Relaxed structures from a DFT study of the ligand transfer F* + SiHCl(CH3)2 → H* + SiFCl(CH3)2, which hands H to a top Al atom (originally bonded to 2 O and 2 F) on fluorinated α-Al2O3(0001), with 10.2 F per nm²

They can include metastable forms and reference structures, such as a clean host or a free molecule. Learned potentials proposed many of the starting structures, and made any amorphous part.

A slab (Al56C2ClF28H7O70Si), relaxed in r2SCAN+rVV10 with the first 42 atoms held:
165
Lattice="12.5758 0 0 -6.2879 10.891 0 0 0 27.5" pbc="T T F"
F 8.126 1.446 6.001
F 3.639 3.002 6.001
F -0.848 4.56 6
F 7.23 6.113 6.001
F 2.74 7.672 6
F -1.755 9.225 6
F 6.331 10.783 6
Al 0.031 0.167 7.603
Al 8.114 1.724 7.604
Al 3.624 3.28 7.603
Al -0.867 4.836 7.604
Al 7.217 6.391 7.604
Al 2.726 7.947 7.604
Al -1.766 9.503 7.603
F 8.436 0.029 8.319
F 3.944 1.584 8.319
F -0.547 3.14 8.318
F 7.538 4.697 8.318
F 3.046 6.253 8.318
F -1.445 7.808 8.318
F 6.639 9.364 8.318
O 11.106 0.622 8.385
O 1.325 1.072 8.357
O 6.614 2.178 8.385
O 9.409 2.628 8.357
O 2.123 3.734 8.385
O 4.918 4.184 8.357
O -2.368 5.29 8.385
O 0.427 5.74 8.357
O 5.716 6.846 8.385
O -4.065 7.295 8.357
O 1.225 8.402 8.385
O 4.02 8.852 8.357
O -3.267 9.957 8.384
O -0.472 10.407 8.357
Al 5.508 1.033 9.221
Al 1.017 2.589 9.221
Al 9.102 4.145 9.221
Al 4.61 5.701 9.221
Al 0.118 7.257 9.221
Al -4.372 8.813 9.221
Al 3.712 10.369 9.221
Al 2.663 0.47 9.542
Al 10.746 2.025 9.544
Al 6.256 3.581 9.542
Al 1.763 5.138 9.543
Al -2.726 6.693 9.542
Al 5.357 8.249 9.542
Al 0.866 9.805 9.544
O 4.289 0.11 10.468
O 6.813 0.526 10.489
O 9.609 0.9 10.469
O -0.202 1.666 10.468
O 2.322 2.082 10.487
O 5.119 2.455 10.466
O 7.883 3.22 10.468
O 10.406 3.637 10.488
O 0.626 4.012 10.468
O 3.389 4.779 10.466
O 5.915 5.194 10.485
O 8.713 5.567 10.465
O -1.101 6.334 10.468
O 1.423 6.75 10.49
O 4.219 7.124 10.467
O 6.984 7.89 10.464
O -3.066 8.306 10.486
O -0.27 8.679 10.468
O 2.492 9.446 10.469
O 5.016 9.861 10.487
O -4.761 10.236 10.465
Al 0.015 0.008 11.293
Al 8.098 1.565 11.301
Al 3.608 3.122 11.293
Al -0.885 4.678 11.298
Al 7.202 6.233 11.291
Al 2.709 7.79 11.298
Al -1.781 9.345 11.297
Al 5.376 1.03 11.821
Al 0.883 2.586 11.821
Al 8.968 4.14 11.821
Al 4.476 5.699 11.819
Al -0.014 7.254 11.823
Al -4.502 8.809 11.818
Al 3.578 10.366 11.822
O 11.155 0.515 12.626
O 1.105 0.929 12.649
O 3.863 1.696 12.648
O 6.663 2.07 12.631
O 2.168 3.628 12.628
O 4.692 4.044 12.643
O 7.453 4.807 12.642
O -2.32 5.179 12.629
O 5.763 6.739 12.624
O 8.289 7.154 12.643
O 1.271 8.296 12.636
O 3.795 8.708 12.649
O 6.564 9.474 12.644
O -3.218 9.85 12.628
O 8.355 0.14 12.659
O 9.187 2.485 12.653
O -0.628 3.25 12.656
O 0.203 5.597 12.651
O 2.966 6.365 12.653
O -1.526 7.918 12.653
O -0.693 10.266 12.652
Al 2.73 0.57 13.578
Al 10.812 2.122 13.583
Al 6.318 3.684 13.574
Al 1.828 5.24 13.58
Al -2.665 6.789 13.582
Al 5.428 8.348 13.57
Al 0.93 9.907 13.589
Al 12.464 0.004 13.885
Al 7.967 1.566 13.901
Al 3.474 3.121 13.885
Al -1.019 4.67 13.894
Al 7.071 6.227 13.883
Al 2.578 7.788 13.896
Al -1.914 9.339 13.89
O 6.853 0.427 14.746
O 2.369 1.979 14.733
O 10.451 3.527 14.746
O 5.96 5.091 14.727
O 1.468 6.646 14.737
O -3.023 8.2 14.734
O 5.07 9.75 14.715
F 9.539 1.004 14.801
O -0.422 1.517 14.761
F 5.048 2.58 14.776
O 7.661 3.092 14.758
F 0.55 4.124 14.807
O 3.169 4.635 14.76
F 8.64 5.681 14.773
O -1.321 6.188 14.761
F 4.141 7.234 14.812
O 6.763 7.742 14.755
F -0.347 8.793 14.806
O 2.276 9.305 14.774
F -4.839 10.342 14.808
O -2.22 10.856 14.76
Al 5.348 0.887 15.513
Al 0.867 2.428 15.514
Al 8.952 3.981 15.534
Al 4.463 5.539 15.515
Al -0.033 7.096 15.52
Al -4.524 8.644 15.518
Al 3.582 10.205 15.512
F 5.217 1.27 17.091
H 8.296 1.867 17.092
F 0.829 2.692 17.121
F 8.975 4.459 17.098
F 4.467 5.776 17.126
F -0.058 7.35 17.127
F -4.547 8.887 17.128
F 3.725 10.446 17.116
Si 8.179 1.746 18.588
H 5.99 2.877 18.774
Cl 1.144 10.73 18.894
H 10.539 1.14 18.976
H 10.274 2.888 19.139
H 7.337 3.998 19.071
C 6.969 2.985 19.24
C 9.857 1.901 19.351
H 6.846 2.841 20.316
H 9.785 1.791 20.435

A slab (Al56C2ClF28H7O70Si), relaxed in r2SCAN+rVV10 with the first 42 atoms held:
165
Lattice="12.5758 0 0 -6.2879 10.891 0 0 0 27.5" pbc="T T F"
F 8.126 1.446 6.001
F 3.639 3.002 6.001
F -0.848 4.56 6
F 7.23 6.113 6.001
F 2.74 7.672 6
F -1.755 9.225 6
F 6.331 10.783 6
Al 0.031 0.167 7.603
Al 8.114 1.724 7.604
Al 3.624 3.28 7.603
Al -0.867 4.836 7.604
Al 7.217 6.391 7.604
Al 2.726 7.947 7.604
Al -1.766 9.503 7.603
F 8.436 0.029 8.319
F 3.944 1.584 8.319
F -0.547 3.14 8.318
F 7.538 4.697 8.318
F 3.046 6.253 8.318
F -1.445 7.808 8.318
F 6.639 9.364 8.318
O 11.106 0.622 8.385
O 1.325 1.072 8.357
O 6.614 2.178 8.385
O 9.409 2.628 8.357
O 2.123 3.734 8.385
O 4.918 4.184 8.357
O -2.368 5.29 8.385
O 0.427 5.74 8.357
O 5.716 6.846 8.385
O -4.065 7.295 8.357
O 1.225 8.402 8.385
O 4.02 8.852 8.357
O -3.267 9.957 8.384
O -0.472 10.407 8.357
Al 5.508 1.033 9.221
Al 1.017 2.589 9.221
Al 9.102 4.145 9.221
Al 4.61 5.701 9.221
Al 0.118 7.257 9.221
Al -4.372 8.813 9.221
Al 3.712 10.369 9.221
Al 2.663 0.47 9.541
Al 10.747 2.026 9.542
Al 6.256 3.581 9.543
Al 1.764 5.137 9.543
Al -2.727 6.693 9.542
Al 5.357 8.249 9.542
Al 0.866 9.805 9.543
O 4.289 0.111 10.467
O 6.813 0.527 10.49
O 9.61 0.9 10.468
O -0.202 1.666 10.466
O 2.322 2.082 10.488
O 5.119 2.456 10.469
O 7.882 3.221 10.468
O 10.407 3.637 10.488
O 0.627 4.011 10.467
O 3.391 4.778 10.469
O 5.914 5.194 10.487
O 8.712 5.567 10.466
O -1.1 6.333 10.468
O 1.423 6.75 10.489
O 4.22 7.124 10.467
O 6.983 7.89 10.465
O -3.067 8.305 10.485
O -0.271 8.679 10.468
O 2.492 9.445 10.469
O 5.016 9.861 10.487
O -4.762 10.235 10.465
Al 0.015 0.01 11.292
Al 8.1 1.566 11.299
Al 3.608 3.122 11.297
Al -0.884 4.678 11.297
Al 7.201 6.234 11.293
Al 2.709 7.789 11.297
Al -1.783 9.345 11.294
Al 5.377 1.031 11.822
Al 0.885 2.587 11.819
Al 8.968 4.142 11.821
Al 4.477 5.698 11.821
Al -0.015 7.253 11.823
Al -4.506 8.809 11.817
Al 3.578 10.366 11.821
O 11.154 0.515 12.625
O 1.103 0.93 12.646
O 6.661 2.073 12.636
O 2.171 3.626 12.63
O 7.453 4.809 12.643
O -2.319 5.179 12.627
O 5.762 6.74 12.628
O 8.287 7.156 12.643
O 1.272 8.295 12.632
O 6.559 9.475 12.647
O -3.22 9.848 12.623
O -0.693 10.264 12.648
O 8.356 0.141 12.655
O 3.866 1.696 12.652
O 9.186 2.486 12.651
O -0.625 3.25 12.652
O 4.695 4.041 12.652
O 0.205 5.596 12.651
O 2.966 6.363 12.653
O -1.528 7.916 12.653
O 3.795 8.71 12.651
Al 2.727 0.568 13.575
Al 10.814 2.125 13.577
Al 6.323 3.689 13.58
Al 1.83 5.238 13.581
Al -2.668 6.787 13.585
Al 5.423 8.349 13.576
Al 0.931 9.908 13.581
Al 12.461 0.005 13.884
Al 7.968 1.57 13.9
Al 3.476 3.117 13.892
Al -1.017 4.671 13.893
Al 7.071 6.232 13.887
Al 2.578 7.786 13.893
Al -1.916 9.336 13.885
O 6.858 0.425 14.737
O 2.367 1.975 14.735
O 10.454 3.524 14.735
O 5.96 5.093 14.734
O 1.47 6.645 14.736
O -3.024 8.201 14.735
O 5.066 9.756 14.726
O -2.225 10.853 14.749
F 9.539 1.005 14.8
O -0.422 1.517 14.76
F 5.04 2.565 14.818
O 7.666 3.095 14.765
F 0.551 4.122 14.807
O 3.169 4.632 14.763
F 8.64 5.686 14.761
O -1.319 6.188 14.762
F 4.143 7.236 14.806
O 6.763 7.747 14.76
F -0.348 8.794 14.804
O 2.272 9.303 14.768
F -4.838 10.349 14.795
Al 5.35 0.867 15.508
Al 0.867 2.426 15.516
Al 8.964 3.985 15.538
Al 4.46 5.538 15.522
Al -0.031 7.098 15.517
Al -4.523 8.656 15.516
Al 3.57 10.21 15.51
F 5.283 1.048 17.124
H 8.394 1.888 17.113
F 0.832 2.691 17.122
F 9.095 4.535 17.068
F 4.417 5.81 17.126
F -0.035 7.381 17.12
F -4.549 8.959 17.115
F 3.614 10.441 17.125
Si 8.201 1.949 18.608
H 6.664 0.015 18.782
Cl 6.739 3.391 18.861
H 10.086 3.472 19.089
H 2.059 10.45 19.125
H 10.578 1.768 19.155
C 7.588 0.331 19.262
C 9.784 2.476 19.407
H 7.393 0.432 20.332
H 9.67 2.478 20.493

A slab (Al56C2ClF28H7O70Si), relaxed in r2SCAN+rVV10 with the first 42 atoms held:
165
Lattice="12.5758 0 0 -6.2879 10.891 0 0 0 27.5" pbc="T T F"
F 8.126 1.446 6.001
F 3.639 3.002 6.001
F -0.848 4.56 6
F 7.23 6.113 6.001
F 2.74 7.672 6
F -1.755 9.225 6
F 6.331 10.783 6
Al 0.031 0.167 7.603
Al 8.114 1.724 7.604
Al 3.624 3.28 7.603
Al -0.867 4.836 7.604
Al 7.217 6.391 7.604
Al 2.726 7.947 7.604
Al -1.766 9.503 7.603
F 8.436 0.029 8.319
F 3.944 1.584 8.319
F -0.547 3.14 8.318
F 7.538 4.697 8.318
F 3.046 6.253 8.318
F -1.445 7.808 8.318
F 6.639 9.364 8.318
O 11.106 0.622 8.385
O 1.325 1.072 8.357
O 6.614 2.178 8.385
O 9.409 2.628 8.357
O 2.123 3.734 8.385
O 4.918 4.184 8.357
O -2.368 5.29 8.385
O 0.427 5.74 8.357
O 5.716 6.846 8.385
O -4.065 7.295 8.357
O 1.225 8.402 8.385
O 4.02 8.852 8.357
O -3.267 9.957 8.384
O -0.472 10.407 8.357
Al 5.508 1.033 9.221
Al 1.017 2.589 9.221
Al 9.102 4.145 9.221
Al 4.61 5.701 9.221
Al 0.118 7.257 9.221
Al -4.372 8.813 9.221
Al 3.712 10.369 9.221
Al 2.663 0.47 9.542
Al 10.747 2.025 9.543
Al 6.256 3.581 9.542
Al 1.764 5.138 9.542
Al -2.727 6.693 9.543
Al 5.357 8.249 9.542
Al 0.866 9.805 9.543
O 4.289 0.109 10.469
O 6.813 0.525 10.488
O 9.611 0.9 10.468
O -0.202 1.665 10.469
O 2.321 2.081 10.487
O 5.118 2.455 10.466
O 7.883 3.221 10.468
O 10.406 3.638 10.488
O 0.626 4.012 10.466
O 3.39 4.779 10.465
O 5.915 5.192 10.484
O 8.712 5.567 10.466
O -1.102 6.334 10.468
O 1.423 6.75 10.488
O 4.219 7.124 10.466
O 6.984 7.89 10.466
O -3.067 8.306 10.49
O -0.272 8.679 10.469
O 2.492 9.446 10.468
O 5.017 9.862 10.489
O -4.761 10.236 10.468
Al 0.016 0.01 11.296
Al 8.099 1.565 11.296
Al 3.607 3.122 11.292
Al -0.884 4.678 11.296
Al 7.2 6.233 11.291
Al 2.708 7.789 11.295
Al -1.781 9.346 11.301
Al 5.375 1.03 11.821
Al 0.884 2.586 11.821
Al 8.969 4.141 11.821
Al 4.474 5.698 11.818
Al -0.016 7.255 11.822
Al -4.503 8.81 11.821
Al 3.581 10.366 11.821
O 11.155 0.516 12.632
O 3.862 1.695 12.649
O 6.664 2.068 12.627
O 2.17 3.629 12.624
O 4.694 4.043 12.642
O 7.456 4.805 12.649
O -2.322 5.182 12.631
O 0.201 5.599 12.648
O 5.762 6.736 12.619
O 8.29 7.152 12.647
O 1.271 8.295 12.63
O 3.797 8.708 12.648
O 6.561 9.476 12.648
O -3.219 9.852 12.637
O 8.358 0.139 12.652
O 1.104 0.93 12.653
O 9.189 2.484 12.651
O -0.627 3.25 12.652
O 2.964 6.363 12.651
O -1.526 7.921 12.657
O -0.695 10.266 12.653
Al 2.73 0.574 13.586
Al 10.816 2.125 13.584
Al 6.318 3.678 13.579
Al 1.825 5.237 13.581
Al -2.663 6.795 13.584
Al 5.423 8.348 13.57
Al 0.933 9.905 13.58
Al 12.462 0.005 13.892
Al 7.971 1.562 13.89
Al 3.475 3.124 13.882
Al -1.015 4.674 13.891
Al 7.066 6.224 13.881
Al 2.577 7.784 13.891
Al -1.914 9.344 13.901
O 6.863 0.419 14.734
O 2.367 1.987 14.733
O 10.453 3.532 14.735
O 5.959 5.088 14.73
O 1.466 6.645 14.733
O 6.754 7.74 14.74
O -3.027 8.204 14.744
O 5.065 9.753 14.729
F 9.536 1.011 14.808
O -0.418 1.518 14.77
F 5.047 2.579 14.77
O 7.663 3.078 14.759
F 0.556 4.126 14.79
O 3.169 4.636 14.759
F 8.633 5.681 14.803
O -1.324 6.19 14.764
F 4.14 7.234 14.807
F -0.35 8.792 14.812
O 2.274 9.3 14.763
F -4.837 10.339 14.809
O -2.212 10.866 14.771
Al 5.369 0.89 15.514
Al 0.871 2.426 15.531
Al 8.952 3.986 15.516
Al 4.461 5.54 15.515
Al -0.032 7.097 15.522
Al -4.54 8.64 15.513
Al 3.569 10.204 15.515
F 5.424 1.337 17.079
F 0.771 2.805 17.118
F 8.938 4.252 17.121
F 4.441 5.789 17.124
F -0.028 7.354 17.128
F -4.697 8.799 17.124
F 3.583 10.464 17.123
H 2.364 0.649 17.153
Si 2.599 0.517 18.626
H 4.178 2.412 18.838
Cl -2.241 9.925 18.765
H -5.584 9.898 19.12
H 2.508 2.889 19.207
H 0.259 0.715 19.306
C 3.255 2.101 19.324
C -5.241 10.867 19.477
H 3.457 1.98 20.39
H -5.073 10.801 20.554

A slab (Al56C2ClF28H7O70Si), relaxed in r2SCAN+rVV10 with the first 42 atoms held:
165
Lattice="12.5758 0 0 -6.2879 10.891 0 0 0 27.5" pbc="T T F"
F 8.126 1.446 6.001
F 3.639 3.002 6.001
F -0.848 4.56 6
F 7.23 6.113 6.001
F 2.74 7.672 6
F -1.755 9.225 6
F 6.331 10.783 6
Al 0.031 0.167 7.603
Al 8.114 1.724 7.604
Al 3.624 3.28 7.603
Al -0.867 4.836 7.604
Al 7.217 6.391 7.604
Al 2.726 7.947 7.604
Al -1.766 9.503 7.603
F 8.436 0.029 8.319
F 3.944 1.584 8.319
F -0.547 3.14 8.318
F 7.538 4.697 8.318
F 3.046 6.253 8.318
F -1.445 7.808 8.318
F 6.639 9.364 8.318
O 11.106 0.622 8.385
O 1.325 1.072 8.357
O 6.614 2.178 8.385
O 9.409 2.628 8.357
O 2.123 3.734 8.385
O 4.918 4.184 8.357
O -2.368 5.29 8.385
O 0.427 5.74 8.357
O 5.716 6.846 8.385
O -4.065 7.295 8.357
O 1.225 8.402 8.385
O 4.02 8.852 8.357
O -3.267 9.957 8.384
O -0.472 10.407 8.357
Al 5.508 1.033 9.221
Al 1.017 2.589 9.221
Al 9.102 4.145 9.221
Al 4.61 5.701 9.221
Al 0.118 7.257 9.221
Al -4.372 8.813 9.221
Al 3.712 10.369 9.221
Al 2.663 0.47 9.542
Al 10.747 2.025 9.54
Al 6.255 3.58 9.544
Al 1.766 5.138 9.541
Al -2.727 6.694 9.542
Al 5.358 8.25 9.542
Al 0.864 9.805 9.545
O 4.289 0.11 10.468
O 6.813 0.525 10.489
O 9.609 0.901 10.467
O -0.205 1.669 10.46
O 2.324 2.085 10.483
O 5.119 2.456 10.47
O 7.881 3.222 10.469
O 10.405 3.637 10.487
O 0.629 4.014 10.465
O 3.392 4.778 10.47
O 5.915 5.194 10.49
O 8.712 5.567 10.468
O -1.1 6.333 10.468
O 1.425 6.749 10.489
O 4.221 7.124 10.469
O 6.985 7.886 10.467
O -3.066 8.302 10.488
O -0.273 8.677 10.471
O 2.491 9.445 10.469
O 5.015 9.863 10.484
O -4.76 10.234 10.463
Al 0.017 0.013 11.291
Al 8.097 1.564 11.296
Al 3.608 3.119 11.298
Al -0.883 4.676 11.29
Al 7.203 6.233 11.294
Al 2.71 7.79 11.294
Al -1.786 9.347 11.304
Al 5.368 1.027 11.83
Al 0.89 2.587 11.814
Al 8.968 4.141 11.82
Al 4.479 5.698 11.82
Al -0.016 7.255 11.821
Al -4.505 8.811 11.824
Al 3.582 10.366 11.819
O 11.152 0.515 12.629
O 1.099 0.943 12.628
O 6.661 2.07 12.632
O -0.622 3.253 12.642
O 2.173 3.629 12.629
O -2.319 5.181 12.627
O 5.762 6.742 12.634
O 1.27 8.292 12.632
O 6.549 9.476 12.624
O -3.21 9.838 12.623
O 8.358 0.139 12.654
O 3.856 1.69 12.658
O 9.186 2.484 12.652
O 4.697 4.044 12.653
O 7.457 4.807 12.653
O 0.207 5.599 12.651
O 2.969 6.363 12.656
O 8.289 7.153 12.655
O -1.525 7.913 12.664
O 3.796 8.71 12.651
O -0.693 10.26 12.651
Al 2.707 0.549 13.609
Al 10.822 2.121 13.565
Al 6.32 3.681 13.583
Al 1.833 5.235 13.577
Al -2.661 6.789 13.584
Al 5.435 8.364 13.572
Al 0.926 9.908 13.577
Al 12.482 0.005 13.885
Al 7.964 1.559 13.892
Al 3.479 3.108 13.89
Al -1.007 4.669 13.879
Al 7.069 6.243 13.888
Al 2.578 7.787 13.887
Al -1.93 9.337 13.904
O 6.86 0.419 14.737
O 2.37 1.985 14.745
O 10.465 3.524 14.719
O 5.971 5.096 14.742
O 1.474 6.642 14.743
O 5.068 9.762 14.729
F -4.815 10.381 14.676
F 9.527 1.009 14.825
O -0.424 1.521 14.759
F 5.048 2.578 14.803
O 7.664 3.076 14.77
F 0.554 4.123 14.801
O 3.173 4.63 14.765
F 8.642 5.667 14.788
O -1.321 6.174 14.767
F 4.14 7.24 14.814
O 6.766 7.768 14.764
O -3.016 8.18 14.77
F -0.349 8.784 14.816
O 2.268 9.298 14.764
O -2.209 10.858 14.762
Al 0.866 2.426 15.512
Al 8.971 3.983 15.491
Al 4.462 5.548 15.496
Al -0.033 7.093 15.506
Al 3.566 10.208 15.499
Al 5.363 0.859 15.563
Al -4.491 8.519 15.672
F 7.999 7.103 16.986
F -4.433 9.572 16.957
H 5.36 1.089 17.104
F 0.844 2.725 17.117
F 9.042 4.232 17.102
F 4.467 5.834 17.108
F -0.086 7.351 17.121
F 3.568 10.398 17.123
H 5.329 7.883 18.134
H 6.301 9.332 18.511
Si 7.626 7.255 18.65
C 6.117 8.291 18.77
H -2.558 7.145 19.113
H -3.135 8.825 19.086
Cl 7.163 5.361 19.211
C -3.375 7.81 19.404
H 5.746 8.244 19.797
H -3.452 7.791 20.492

A slab (Al56C2ClF28H7O70Si), relaxed in r2SCAN+rVV10 with the first 42 atoms held:
165
Lattice="12.5758 0 0 -6.2879 10.891 0 0 0 27.5" pbc="T T F"
F 8.126 1.446 6.001
F 3.639 3.002 6.001
F -0.848 4.56 6
F 7.23 6.113 6.001
F 2.74 7.672 6
F -1.755 9.225 6
F 6.331 10.783 6
Al 0.031 0.167 7.603
Al 8.114 1.724 7.604
Al 3.624 3.28 7.603
Al -0.867 4.836 7.604
Al 7.217 6.391 7.604
Al 2.726 7.947 7.604
Al -1.766 9.503 7.603
F 8.436 0.029 8.319
F 3.944 1.584 8.319
F -0.547 3.14 8.318
F 7.538 4.697 8.318
F 3.046 6.253 8.318
F -1.445 7.808 8.318
F 6.639 9.364 8.318
O 11.106 0.622 8.385
O 1.325 1.072 8.357
O 6.614 2.178 8.385
O 9.409 2.628 8.357
O 2.123 3.734 8.385
O 4.918 4.184 8.357
O -2.368 5.29 8.385
O 0.427 5.74 8.357
O 5.716 6.846 8.385
O -4.065 7.295 8.357
O 1.225 8.402 8.385
O 4.02 8.852 8.357
O -3.267 9.957 8.384
O -0.472 10.407 8.357
Al 5.508 1.033 9.221
Al 1.017 2.589 9.221
Al 9.102 4.145 9.221
Al 4.61 5.701 9.221
Al 0.118 7.257 9.221
Al -4.372 8.813 9.221
Al 3.712 10.369 9.221
Al 2.663 0.471 9.544
Al 10.745 2.025 9.545
Al 6.256 3.581 9.544
Al 1.764 5.137 9.541
Al -2.728 6.692 9.544
Al 5.359 8.25 9.541
Al 0.866 9.807 9.543
O 4.289 0.107 10.466
O 6.814 0.523 10.488
O 9.608 0.899 10.471
O -0.203 1.664 10.47
O 2.32 2.084 10.486
O 5.12 2.455 10.464
O 7.882 3.222 10.47
O 10.406 3.636 10.488
O 0.626 4.012 10.467
O 3.387 4.782 10.459
O 5.918 5.197 10.482
O 8.712 5.567 10.47
O -1.102 6.332 10.469
O 1.422 6.749 10.487
O 4.221 7.126 10.465
O 6.986 7.89 10.469
O -3.067 8.306 10.49
O -0.27 8.678 10.466
O 2.493 9.445 10.468
O 5.018 9.861 10.489
O -4.761 10.235 10.469
Al 0.016 0.01 11.297
Al 8.094 1.566 11.307
Al 3.611 3.126 11.293
Al -0.886 4.674 11.293
Al 7.2 6.231 11.296
Al 2.709 7.79 11.289
Al -1.778 9.346 11.294
Al 5.375 1.032 11.826
Al 0.889 2.584 11.822
Al 8.958 4.137 11.828
Al 4.48 5.701 11.812
Al -0.014 7.252 11.817
Al -4.502 8.811 11.821
Al 3.578 10.367 11.82
O 11.153 0.511 12.633
O 3.857 1.698 12.63
O 6.669 2.06 12.626
O 2.168 3.627 12.63
O 4.689 4.06 12.622
O -2.323 5.179 12.633
O 2.968 6.366 12.643
O 5.765 6.742 12.626
O -1.524 7.918 12.649
O 1.274 8.292 12.625
O 3.799 8.711 12.649
O -3.22 9.853 12.637
O -0.695 10.262 12.65
O 8.357 0.134 12.662
O 1.105 0.928 12.657
O 9.187 2.482 12.655
O -0.625 3.248 12.654
O 7.449 4.8 12.662
O 0.202 5.595 12.652
O 8.291 7.152 12.652
O 6.563 9.475 12.657
Al 2.75 0.584 13.584
Al 10.807 2.123 13.577
Al 6.289 3.662 13.611
Al 1.838 5.233 13.566
Al -2.659 6.794 13.573
Al 5.424 8.348 13.576
Al 0.931 9.899 13.58
Al 12.463 0.006 13.891
Al 7.942 1.551 13.91
Al 3.497 3.12 13.89
Al -1.014 4.668 13.887
Al 7.067 6.222 13.885
Al 2.584 7.781 13.878
Al -1.912 9.355 13.888
O 2.372 1.983 14.733
F 5.063 2.645 14.678
O 10.457 3.53 14.739
O 5.962 5.104 14.745
O 1.478 6.638 14.724
O -3.009 8.201 14.736
O 5.065 9.754 14.742
O 6.86 0.387 14.763
F 9.53 1.006 14.817
O -0.427 1.518 14.766
O 7.667 3.075 14.768
F 0.544 4.12 14.822
O 3.164 4.639 14.757
F 8.637 5.682 14.814
O -1.323 6.183 14.767
F 4.146 7.238 14.798
O 6.764 7.743 14.759
F -0.34 8.769 14.783
O 2.273 9.284 14.766
F -4.846 10.342 14.836
O -2.208 10.871 14.771
Al 0.871 2.426 15.507
Al 8.953 3.986 15.506
Al 4.456 5.541 15.51
Al -0.02 7.092 15.487
Al -4.518 8.648 15.496
Al 3.558 10.204 15.506
Al 5.398 0.717 15.719
H 5.468 1.727 16.906
F -0.953 10.112 17.002
F 0.85 2.64 17.127
F 8.954 4.242 17.12
F 4.417 5.838 17.116
F 0 7.345 17.104
F -4.485 8.828 17.123
F 3.498 10.454 17.121
H -2.637 8.099 18.511
Cl 3.239 0.529 18.589
Si -1.409 10.206 18.635
H 6.477 1.112 19.113
H -1.015 7.859 19.196
C -1.878 8.523 19.168
H 0.93 10.401 19.283
C 6.314 0.095 19.468
H -2.309 8.591 20.17
H 6.146 0.128 20.546
